DFT results

formula; space group; functional; net magnetization [μ_B/atom]
Al1 Fe2 Y1; R-3m; DFT (r2SCAN); 0.00